Simulation summary

HSE06 hybrid DFT predicts that Au3LaO6 (C2/c, No. 15) has a theoretical energy band gap of 2.9 eV.
r2SCAN+D4 gives NbTe2 (R-3c, No. 167) a theoretical energy band gap of 0.0 eV. Experimentally, NbTe2 (phase not stated) has a band gap of 0 eV (metallic, no gap).
HSE06 hybrid DFT predicts that PbTeO4 (C2/c, No. 15) has a theoretical energy band gap of 3.2 eV.
HSE06 hybrid DFT gives Sn9Cd11Li18SbHS39 (P1, No. 1) a theoretical energy band gap of 2.8 eV.
HSEsol predicts that PbAs2O6 (P-31m, No. 162) has a theoretical energy band gap of 4.0 eV.
r2SCAN meta-GGA predicts that SrPoO3 (Pnma, No. 62) has a theoretical energy band gap of 3.8 eV.
r2SCAN meta-GGA gives Ta7Li4PoO22 (R-3, No. 148) a theoretical energy band gap of 0.8 eV.
HSE06 hybrid DFT gives ZnCaF4 (I41/a, No. 88) a theoretical energy band gap of 7.8 eV.
HSE06 hybrid DFT predicts that SnIn6Pb11Te12I6 (P2, No. 3) has a theoretical energy band gap of 0.5 eV.
HSE06 hybrid DFT gives AlGaAs2 (P63mc, No. 186) a theoretical energy band gap of 1.6 eV.
r2SCANh gives CaMn2O4 (Fddd) a theoretical energy band gap of 3.0 eV.
G0W0 with spin-orbit coupling gives TiSi7As8S8 (P1) a theoretical energy band gap of 2.0 eV.
r2SCAN meta-GGA gives Ni5Pd4 (Immm) a theoretical energy band gap of 0.0 eV.
HSE06 hybrid DFT gives LuCs3H6 (I4/m, No. 87) a theoretical energy band gap of 3.8 eV.
HSE06 hybrid DFT gives TmTe2 (Pnnm) (remark: 4f levels left out) a theoretical energy band gap of 0.7 eV.
DD-RSH-CAM gives AlSi2C2N (Cmc21, No. 36) a theoretical energy band gap of 4.5 eV.